Simulation summary

We ran GGA-PBEsol on In4BP5 in R3m and found that its density of states within about 0.2 eV of the Fermi energy is 0.033 states/eV per atom. When HgS (mercury sulfide) in Pm-3m (on the lattice of PbS) is calculated with mBEEF, the density of states within about 0.2 eV of the Fermi energy is 1.261 states/eV per atom and the Fermi velocity averaged over the Fermi surface is 3.347 10⁵ m/s. We ran r²SCAN on PuSe2 (plutonium diselenide) in P4/nmm (+1% biaxial strain in the (001) plane) and found that its density of states within about 0.2 eV of the Fermi energy is 0.631 states/eV per atom, its electron spin polarization in an energy window around EF is 75.15 %, its largest local spin magnetic moment μ_spin is 5.008 μB, its energy relative to the unstrained structure is 2.054 meV per atom and its mean in-plane stress σ∥ (positive = tensile) is 1.547 GPa. When RuSi2 in P4/mmm is calculated with WC, the density of states within about 0.2 eV of the Fermi energy is 0.280 states/eV per atom and the Fermi velocity averaged over the Fermi surface is 4.129 10⁵ m/s.